First-principles data

## Cu(111)–Rh(111) junction of two fcc metals, layer sequence from the bottom, lattice-matched with 13:12 surface cells, maximum strain of 1.1%, close-packed rows rotated 16° from the crystal below, about 25% of atoms randomly exchanged between the two boundary planes, most stable of 3 small samples
r²SCAN results
remark: this method missed its lab check; the mixing is imposed, and needn't be stable; it has moments that may be an artifact
adhesion work Wa of Rh on underlying Cu, inclusive of the demixing energy: 3.15 J/m2

## gas-phase reaction P(NEtMe)3 → PH(NEtMe)2 + MeN=CHMe
ωB97M(2)//PBE0-D3(BJ) results
remark: not checked against measurements
enthalpy of activation at 298 K (one step): 274.3 kJ mol⁻¹